SCAN run on C2Ge3Pb2Si3 (#160) finished: density of states within about 0.2 eV of the Fermi level = 0.185 states/eV per atom